oxygen vacancy near the GeO₂/Ge(110) interface, 2-coordinated site (all Ge) in amorphous GeO₂, 5.2 Å away from interface 1 by HISS (remark: one site in one model; shallow levels aren't counted) => equilibrium charge state for any Fermi level position in the Ge gap 0.00 e
germanium dangling bond with three germanium neighbors after chlorine addition, close to the interface of Al₂O₃ with Ge(001), 0.3 Å into the germanium from its upper (001) interface with Al₂O₃ (interface 1) by HISS (remark: one site in one model; shallow levels aren't counted; a lower structure may be missing; the passivant also bonds to other atoms) => equilibrium charge state for any Fermi level position in the Ge gap 0.00 e
near-interface Ge dangling bond (back-bonds to 2 Ge, 1 O) with its Ge replaced by B, HfO₂ on Ge(001), 0.3 Å from the bottom HfO₂/Ge(001) interface (interface 2), on the Ge side by DFT (r2SCAN) (remark: one site in one model; shallow levels aren't counted) => equilibrium charge state for any Fermi level position in the Ge gap 0.00 e
interstitial H atom near the interface of a SiO₂ layer on Ge(001), depth of 5.6 Å in amorphous SiO₂ from interface 2, 1 O neighbor(s) in charge state +1, 1 Si neighbor(s) in charge state -1 by DFT (r2SCAN) (remark: one site in one model; shallow levels aren't counted; its depth differs with its charge) => equilibrium charge state for any Fermi level position in the Ge gap 1 e
interstitial H near the interface of pseudomorphic Ge on Si(001), 4.1 Å into the Si from interface 1, bonded to 2 Si at charge +1, bonded to 1 Si at charge -1 by DFT (r2SCAN) (remark: one site in one model; shallow levels aren't counted) => equilibrium charge state for any Fermi level position in the Ge gap -1 e